Simulation summary

Q: What does HSE give for CoMn (Pm-3m, #221)?
A: The total magnetic moment per atom is 2.86 μB per atom.

Q: What does r²SCAN give for AuNiSb2 (P-3m1, #164)?
A: The unit-cell edge length a is 4.169 Å, the c-axis lattice parameter is 5.411 Å, the mass density is 10.18 g/cm³ and the average distance from each atom to its closest neighbor is 2.662 Å.